Computed values

Task: estimate the r2SCAN result for a N–Nb defect pair (N$_{\mathrm{O}}$–Nb$_{\mathrm{Hf}}$) in baddeleyite-type hafnia (lowest-energy configuration for each charge state) (remark: its two charges lie on unlike sites or axes; not checked against measurements).
Answer: acceptor level (0/−) above E$_v$ 3.68 eV, pressure coefficient of the energy separation from the VBM up to the (0/-1) level 21 meV/GPa and pressure coefficient of the (0/-1) transition level relative to the conduction band, as depth below the CBM -15 meV/GPa

Q: What does HSE06 give for the K interstitial in HZO [P$\bar{1}$, triclinic] (atomically ordered alloy) (remark: a lower state may be missing; the carriers may be the host's own; the host's gap may be too narrow; this method missed its lab check)?
A: The donor level (+/0) above E$_v$ is 4.83 eV and the donor level (+/0) below E$_c$ is 0.62 eV.

Task: estimate the HSE06 result for a P–vacancy defect pair (P$_{\mathrm{Si}}$–V$_{\mathrm{Si}}$) in 4H-silicon carbide (first defect on the hexagonal (h) and second on the cubic (k) Si site, net magnetic moment 2 μB when the charge is -1 and 1 μB when it is -2).
Answer: double acceptor level (−/2−) above E$_v$ 2.31 eV and double acceptor level (−/2−) below E$_c$ 0.83 eV

Q: What does DD-r2SCAN give for a Hf–N defect pair (Hf$_{\mathrm{Al}}$–N$_{\mathrm{i}}$) in w-aluminum nitride (lowest-energy configuration for each charge state) (remark: not checked against measurements)?
A: The donor level (+/0) above E$_v$ is 2.35 eV, the pressure coefficient of the energy separation from the VBM up to the (+1/0) level is -4 meV/GPa and the pressure coefficient of the (+1/0) transition level relative to the conduction band, as depth below the CBM is 48 meV/GPa.

Task: estimate the G₀W₀@r2SCAN + r2SCAN+rVV10 relaxation energies result for interstitial Ni in Al2SbAs [P-4m2] (an ordered alloy) (remark: a lower state may be missing; spin-orbit coupling matters here, and is left out; less sure for a partly filled d or f shell; not converged with the cell's size; not checked against measurements).
Answer: donor level (+/0) above E$_v$ 0.45 eV

Q: What does r2SCAN give for a La–O defect pair (La$_{\mathrm{Al}}$–O$_{\mathrm{i}}$) in alpha-aluminum oxide (lowest-energy configuration for each charge state) (remark: not checked against measurements)?
A: The transition level (0/2−) above E$_v$ is 3.43 eV, the pressure coefficient of the energy separation from the VBM up to the (0/-2) level is 7 meV/GPa and the pressure coefficient of the (0/-2) transition level relative to the conduction band, as depth below the CBM is 43 meV/GPa.

Task: estimate the HSE06 result for a N–vacancy defect pair (N$_{\mathrm{O}}$–V$_{\mathrm{O}}$) in beta-gallium(III) oxide (O sites with 4 Ga ligands, mean bond length 2.01 Å, and 4 Ga ligands, mean bond length 2.01 Å, net spin moment 1 μB when the charge is +2 and 0 μB when it is +1, metastable geometry at charge +2).
Answer: double donor level (2+/+) above E$_v$ 1.03 eV and double donor level (2+/+) below E$_c$ 3.18 eV

Q: What does HISS give for Fe on Ga's site next to interstitial N in wurtzite GaN [P63mc] (net spin 3 μB at charge +1 and 4 μB at charge 0, in a metastable form at charge +1) (remark: may be a broken-symmetry spin state; this method missed its lab check)?
A: The donor level (+/0) above E$_v$ is 1.97 eV and the donor level (+/0) below E$_c$ is 2.08 eV.